First-principles data

La2Ni3CuGe4 in P-4m2 by DFT-r2SCAN → La-site V_zz 4.23 ×10²¹ V/m², La quadrupolar asymmetry parameter η_Q 0.35, absolute value of eQV_zz/h at the lanthanum nucleus 21.1 MHz, position of the highest-frequency peak in the lanthanum NQR spectrum 4.46 MHz, Cu-site V_zz 0.14 ×10²¹ V/m², Cu quadrupolar asymmetry parameter η_Q 0.00
Mg2ZrIr2 in Cmmm by DFT-r2SCAN → Mg-site V_zz 0.83 ×10²¹ V/m², Mg quadrupolar asymmetry parameter η_Q 0.82, absolute value of eQV_zz/h at the magnesium nucleus 3.97 MHz, position of the highest-frequency peak in the magnesium NQR spectrum 1.08 MHz, Zr-site V_zz 1.29 ×10²¹ V/m², Zr quadrupolar asymmetry parameter η_Q 0.69
RbMnSb in P4/nmm by r2SCAN+rVV10 → Rb-site V_zz 0.35 ×10²¹ V/m², Rb quadrupolar asymmetry parameter η_Q 0.00, absolute value of eQV_zz/h at the rubidium nucleus 1.14 MHz, position of the highest-frequency peak in the rubidium NQR spectrum 0.568 MHz, Mn-site V_zz 1.64 ×10²¹ V/m², Mn quadrupolar asymmetry parameter η_Q 0.00
SnNb(PO4)3 in R3c by DFT-r2SCAN → P-site V_zz -1.99 ×10²¹ V/m², P quadrupolar asymmetry parameter η_Q 0.35